bond-order (force field) gives TeZn (ε_biax = +0.5% in the (001) plane) a strain energy of 0.271 meV/atom and a direction-averaged in-plane stress σip (positive for tension) of 0.320 GPa.